Simulation summary

At the ωB97M-V/SMD//B3LYP-D4 with no outer waters level, [Ga(C3H4N2)2(OH)(H2O)3]²⁺(aq) (octahedral, singlet, ligand bound by 2 ring N, protonated at ring N ×2; ligand, in any protonation state: pyrazole) shows a WBI between Ga and the donor N atom in the ligand ring of 0.46, a Wiberg index for the gallium–hydroxide bond of 0.63, a lowest Ga–O(H2O) WBI of 0.33 and a largest Wiberg index between gallium and any aqua ligand of 0.34.